ωB97M-V/SMD//B3LYP-D4 gives the aqueous-phase scission of the Si-O linkage by OH⁻ in the Si(CH3)(OH)2-OSiH3 cluster representing an organosilicate low-κ dielectric (3 further explicit waters, etchant at 1 mol/L, associative path) (remark: this method missed its lab check) a maximum Gibbs energy rise from the reactants or any minimum to a later transition state at 25 °C of 62.5 kJ/mol, a log10 of the pseudo-first-order Eyring rate constant per bond in s⁻¹ at 25 °C and 1 mol/L etchant of 1.8 and a log_10 of the per-bond second-order Eyring rate constant (M⁻¹ s⁻¹) at 25 °C in the dilute limit of 4.2.

ωB97X-D3(BJ) predicts that gaseous ZrCl2(OMe)2 (name: dichlorodimethoxozirconium) has a Hirshfeld charge of the zirconium atom of 0.75 e, a partial charge per Cl atom (Hirshfeld) of -0.23 e and a Hirshfeld partial charge of each methoxide ligand of -0.14 e.

r2SCAN predicts that a Ga atom (neighbours O at 1.87, 1.90, 1.92 and 2.02 Å; H at 1.67 Å; nearest metal Zn at 2.92 Å; 1.68 Å from the defect) at an O vacancy holding one H (charge +1; as H on metal; the missing O was bonded to 3 In and 1 Ga; nearest metals Ga at 1.7 Å, In at 2.3 Å, In at 2.6 Å, In at 2.7 Å and In at 3.3 Å) in amorphous phase of In-Ga-Zn-O with 3:1:1 cation stoichiometry (remark: such values missed their lab check; a learned potential made the glass) has a ⁷¹Ga quadrupolar coupling constant C_Q of 6.7 MHz and an electric field gradient asymmetry parameter of 0.51.

ωB97M-V//r²SCAN+rVV10 gives ZrCl4 adsorbed on bare MgO(100) (coverage 0.71 per nm², intact) (remark: not checked against measurements; a bond of the surface opens) an adsorption energy, negative when adsorption is favourable of -2.56 eV.

PBE0-D3(BJ)//ωB97X-D3(BJ) predicts that the gas-phase dissociative ionization e⁻ + CuCp(PMe3) → CuCp⁺ + PMe3 + 2 e⁻ (remark: not checked against measurements) has a thermodynamic threshold energy at 0 K of 9.74 eV.

r²SCAN + transition-state theory with r²SCAN vibrations predicts that the Al vacancy on Al-terminated D022 Al3Nb(110) (ideal cut, lowest-energy termination) (remark: this method missed its lab check on pure metals' adatoms) has a log10 of the surface-defect hopping diffusivity in cm²/s at 300 °C, parallel to [-110] of -9.3, a base-10 logarithm of the surface mass-transport coefficient δD in cm³ s⁻¹ in the [-110] direction at 100 °C, stoichiometric material of -39.5, a base-10 logarithm of the surface mass-transport coefficient δD in cm³ s⁻¹ in the [-110] direction at 300 °C, stoichiometric material of -29.0 and a base-10 logarithm of the surface mass-transport coefficient δD in cm³ s⁻¹ in the [-110] direction at 400 °C, stoichiometric material of -26.1.

r²SCAN ΔSCF predicts that the Rh interstitial (Rh_i) in beta-Si3N4 (charge -1, atom: N with 3 Si at 1.71 to 1.76 Å, 2.9 Å from the defect) (remark: such values missed their lab check) has a N 1s core-level shift relative to the same site in the perfect crystal of -0.90 eV, a ΔEB(N 1s) relative to the perfect-crystal N site average of -0.80 eV, an initial-state contribution to the N 1s core-level shift relative to the same site in the perfect crystal of -0.65 eV and a core-hole screening component of the nitrogen 1s XPS chemical shift vs. the same crystallographic site in the defect-free crystal of -0.25 eV.

r2SCAN predicts that a Zn atom (bonded to 4 O; 2.33 Å from the defect) at interstitial H (charge -1; as a hydroxyl; nearest metals Zn at 2.2 Å, Zn at 2.3 Å, In at 2.5 Å, Zn at 2.7 Å and Zn at 2.9 Å) in amorphous phase of In-Ga-Zn-O with 1:1:4 cation stoichiometry (remark: not checked against measurements; a learned potential made the glass; metals trap two of the electrons, and in HSE06 such forms are almost never as stable as charge +1; includes a lasting rearrangement of the glass; without the cell's charged background, about 0.2 eV higher per unit of positive charge; with the core hole its sign may differ) has an initial-state Zn 1s binding energy relative to the average for zinc in the defect-free film of -0.30 eV and a Zn 1s binding energy shift in the initial-state approximation, relative to the same atom without the defect of -0.11 eV.

PBE0-D3(BJ)//ωB97X-D3(BJ) gives gaseous Rh(MeCp)(C2H4) (name: (ethylene)(methylcyclopentadienyl)rhodium) (remark: not checked against measurements) a first vertical ionization energy of 6.73 eV, an adiabatic ionization energy of 6.44 eV, a vertical electron affinity of 0.52 eV, an electron affinity E(optimized neutral) − E(optimized anion) of 0.92 eV and a vertical detachment energy (VDE) of the anion of 1.30 eV.

r²SCAN+rVV10 gives the band of the antisymmetric C-H stretch of CH3 bonded to N (the 3rd highest in wavenumber of 3 such; 4 modes per cell) at the reacting site after the step O-H* + Hf(NEtMe)4 → O-Hf(NEtMe)3* + HNEtMe on Ge(100)-(2×1), with one OH and one H on each dimer, and every OH on the same side of the row (1.3 nm² cell) (remark: not checked against measurements; this method's intensities are noisy on Si and Ge, and weak ones by twofold or more; the product may have lower forms) an IR intensity per cell with the field normal to the surface of 25 km/mol.

PBE0-D3(BJ)//ωB97X-D3(BJ) predicts that gaseous Co(tmeda) (name: (tetramethylethylenediamine)cobalt) (remark: not checked against measurements) has a VDE of the anionic complex of weakly interacting fragments of 0.85 eV.

transition-state theory on optB88-vdW//r²SCAN+rVV10 predicts that tricarbonyl(2,3-dimethylbutadiene)ruthenium adsorbed on a full inhibitor layer of bis(dimethylamino)dimethylsilane (bound by SiMe2(NMe2)2 → SiC4H12N* + C2H6N*; 1.1 per nm²) on bare TiN(100) slab (1.78 nm² cell, gas at 10 Pa) (remark: not checked against measurements; with estimated vibrations) has a log10(equilibrium coverage) of the molecularly adsorbed species at 250 °C, as a fraction of sites and with reactions neglected of -7.3.

a collision-limit estimate on ωB97M(2)//PBE0-D3(BJ) gives the gas-phase reaction [AlMeCl2]2 → 2 AlMeCl2 (remark: not checked against measurements) a log10 of an upper bound on the high-pressure rate constant in s⁻¹ at 200 °C of 4.8, a log10 of an upper bound on the high-pressure rate constant in s⁻¹ at 300 °C of 7.2 and a log10 of an upper bound on the high-pressure rate constant in s⁻¹ at 400 °C of 8.8.

rev-vdW-DF2 gives the band of the bend of OH bonded to two Hf (mixed with the skeletal bend at OH bonded to two Hf; symmetric Hf-O stretch of OH bonded to two Hf; the 5th highest in wavenumber of 5 such; 2 modes per cell) at the reacting site before the step O-H* + O-HfCl3* → (O)2HfCl2* + HCl (earlier: HfCl4 binds at O-H and loses Cl as HCl) on hydroxylated m-HfO2(-111) with 2.3 terminal and 2.3 bridging OH groups per nm² (1.3 nm² cell) (remark: such values missed their lab check in r2SCAN+rVV10; less sure, as it couples to atoms that were held) an intensity-weighted mean harmonic frequency of 478 1/cm.

ωB97M-V//r²SCAN+rVV10 with a CCSD(T) cluster correction gives the etch step (*O)2SiF2 + HF(g) + H2O(g) → (*O)SiF3 + *OH + H2O(g) (HF breaking the Si-O back bond, with H2O as the proton's relay; once the site has reacted with 1 HF) on amorphous SiO2 surface with 4.1 OH nm⁻² (at a site where one Si atom starts bonded to F at 1.57, F at 1.57, O at 1.61, O at 1.61 Å, 1.45 nm² cell) (remark: r2SCAN+rVV10 missed its lab check on barriers; one patch of a glass that a learned potential made; one site of one small amorphous model; the surface is metastable, as it has a lower form) an activation barrier relative to the adsorbed state of 0.98 eV, a TS energy relative to separated reactants of -0.23 eV and a reverse activation barrier relative to the adsorbed products of 1.03 eV.

harmonic transition-state theory on RPBE//rev-vdW-DF2 predicts that CH2CC* → CHCC* + H* on the Si-terminated NbSi2(10-12) surface (remark: the surface itself rearranges) has a log10 of the backward rate constant in site⁻¹ s⁻¹ at 300 °C and unit coverages of 3.7.

PBEsol predicts that substitutional O (O_Au) in the off-centre configuration in Au-Al compound AuAl in P21/m (the 2e Au site whose nearest neighbor is Al at 2.59 Å, cell with β = 92°) (remark: not checked against measurements) has a defect formation energy relative to the lowest-energy O site at the Au-rich limit where a native defect becomes spontaneous of 0.00 eV, a defect formation energy relative to the lowest-energy O site at the Al-rich limit where a native defect becomes spontaneous of 0.00 eV and a formation energy relative to the most stable O site, at the midpoint of the chemical potential range of 0.00 eV.

r²SCAN+rVV10 gives HNMe2 adsorbed on bare GaAs(110) (coverage 0.74 per nm², intact) (remark: this method missed its lab check) an adsorption energy, negative when adsorption is favourable of -1.52 eV.

HSE06 on r²SCAN+rVV10 geometries predicts that V_O at the 180° domain wall parallel to (010) in the polar orthorhombic Pca2₁ phase of Hf0.5Zr0.5O2 (with the tetragonal pattern reversed and the polar layers in register, which is locally Pbca, cations ordered in planes that alternate along c, charge +1, defect at (0.25, 0.25, 0.25) of the non-polar parent's cell, 4-fold O site, one defect per 53 Å² of wall, wall moving with oxygen crossing the cation plane) (remark: not checked against measurements) has a barrier to domain-wall motion in the defect-free reference, same wall area of 0.849 eV.

PBE0-D3(BJ)//ωB97X-D3(BJ) gives the gas-phase ion-pair formation e⁻ + BHMe2 → BHMe⁺ + CH3⁻ + e⁻ (remark: not checked against measurements) a thermodynamic threshold energy at 0 K of 11.50 eV.

r²SCAN + Landauer transport predicts that the Ni-decorated Σ9 (114)[1-10] symmetric tilt grain boundary in bcc Mo (substituting for Mo, 1.19 solute atoms per nm²) (remark: this method missed its lab check on pure metals' clean boundaries) has an added area-specific resistance vs. the undoped boundary of -0.019 fΩ m², an area-normalized resistance of 0.872 fΩ m², a mean electron reflectivity of 51.7 % and a G/A (Landauer) of 0.5934 ×10¹⁵ S/m².

r²SCAN-D4//ωB97X-D3(BJ) predicts that the gas-phase ion-pair formation e⁻ + Rh(chd) → Rh⁻ + chd⁺ + e⁻ (chd: 1,3-cyclohexadiene) (remark: not checked against measurements; an atom's spin-orbit lowering may be too small) has a thermodynamic threshold energy at 0 K of 8.90 eV.

r2SCAN predicts that a Zn atom (bonded to 4 O; 3.26 Å from the defect) at interstitial H (charge -1; as H on metal; nearest metals Zn at 1.7 Å, Zn at 1.7 Å, Zn at 2.9 Å, In at 2.9 Å and Zn at 3.1 Å) in amorphous In-Zn oxide (In:Zn = 1:3) (remark: not checked against measurements; a learned potential made the glass; usually not the lowest form at this charge; without the cell's charged background, about 0.2 eV higher per unit of positive charge; with the core hole its sign may differ) has an initial-state Zn 1s binding energy relative to the average for zinc in the defect-free film of -0.14 eV and a Zn 1s binding energy shift in the initial-state approximation, relative to the same atom without the defect of 0.01 eV.

ωB97M-V//ωB97X-D3(BJ) predicts that gaseous SiCpF3 (name: (cyclopentadienyl)trifluorosilane) (remark: not checked against measurements; the ion is at best metastable) has an electron affinity E(optimized neutral) − E(optimized anion) of -0.33 eV and a vertical detachment energy (VDE) of the anion of 2.03 eV.